trigonal Hg3SSeTe (P3m1) by Stillinger-Weber (force field) -> G_VRH 16.77 GPa, polycrystalline Young's modulus (Hill) 45.31 GPa, single-crystal elastic constant C11 72.07 GPa, single-crystal elastic constant C12 39.00 GPa, single-crystal elastic constant C13 38.13 GPa, single-crystal elastic constant C33 82.42 GPa
L12 Au3Ag (Pm-3m) by EAM (force field) -> G_VRH 32.22 GPa, polycrystalline Young's modulus (Hill) 90.43 GPa, single-crystal elastic constant C11 179.2 GPa, single-crystal elastic constant C12 144.5 GPa, single-crystal elastic constant C44 48.72 GPa, Poisson's ratio (Voigt–Reuss–Hill average) 0.403
CdI2-type HfS2 by rev-vdW-DF2 -> G_VRH 29.50 GPa, polycrystalline Young's modulus (Hill) 72.11 GPa, single-crystal elastic constant C11 151.3 GPa, single-crystal elastic constant C12 28.87 GPa, single-crystal elastic constant C13 11.88 GPa
alpha-MgH2 (P42/mnm) by PET-MAD-S 1.6 (machine-learned potential) -> G_VRH 35.29 GPa, polycrystalline Young's modulus (Hill) 86.17 GPa, single-crystal elastic constant C11 70.81 GPa, single-crystal elastic constant C12 39.06 GPa, single-crystal elastic constant C13 31.17 GPa, single-crystal elastic constant C33 129.2 GPa
L12 Fe3Pt by PET-OMat-S (machine-learned potential) -> G_VRH 38.39 GPa, polycrystalline Young's modulus (Hill) 105.1 GPa, single-crystal elastic constant C11 154.5 GPa, single-crystal elastic constant C12 122.9 GPa, single-crystal elastic constant C44 68.54 GPa, Poisson's ratio (Voigt–Reuss–Hill average) 0.369
InGa2SbAs2 (P3m1) by LDA -> G_VRH 32.56 GPa, polycrystalline Young's modulus (Hill) 83.06 GPa, single-crystal elastic constant C11 109.3 GPa, single-crystal elastic constant C12 40.65 GPa, single-crystal elastic constant C13 33.23 GPa, single-crystal elastic constant C33 122.5 GPa
monoclinic Sr2PbSnO6 (C2/m) by SevenNet-0+D3(BJ) (machine-learned potential) -> G_VRH 49.19 GPa, polycrystalline Young's modulus (Hill) 130.7 GPa, Poisson's ratio (Voigt–Reuss–Hill average) 0.328, longitudinal sound velocity vl (polycrystalline) 5.271 km/s, aggregate shear-wave velocity VS 2.667 km/s, Debye temperature (elastic) 366.4 K
half-Heusler LaPtBi by MACE-MPA-0 (machine-learned potential) -> G_VRH 31.42 GPa, polycrystalline Young's modulus (Hill) 83.24 GPa, single-crystal elastic constant C11 124.9 GPa, single-crystal elastic constant C12 56.11 GPa, single-crystal elastic constant C44 29.57 GPa, Poisson's ratio (Voigt–Reuss–Hill average) 0.325